| formula | space group | system | method | result |
|---|---|---|---|---|
| La3AsS3 | P21/m | -1.6% uniaxial strain along [001] | HSE06 | calculated lowest direct bandgap 0.766 eV; E$_{strain}$ 1.812 meV/atom; uniaxial stress σ (positive in tension) -1.256 GPa |
| Sr$_5$S$_4$Se | C2/m | - | r²SCAN | calculated lowest direct bandgap 3.155 eV |